an O vacancy with added S near the interface of SiO2 on the polar faces of 4H-SiC, 0.7 Å into the amorphous SiO2 from interface 2, the C face, (000-1), of 4H-SiC against SiO2
functional: TASK
remark: one site in one model; shallow levels aren't counted
stable charge state q for all Fermi levels in the 4H-SiC gap: 0.00 e

interstitial O near the interface of Al2O3 on 4H-SiC(0001), 5.2 Å into the amorphous Al2O3 from interface 2, the C face, (000-1), of 4H-SiC against Al2O3, bonded to 2 Al at charge 0, bonded to 3 Al at charge -2
functional: TASK
remark: one site in one model; shallow levels aren't counted; its depth differs with its charge
stable charge state q for all Fermi levels in the 4H-SiC gap: -2 e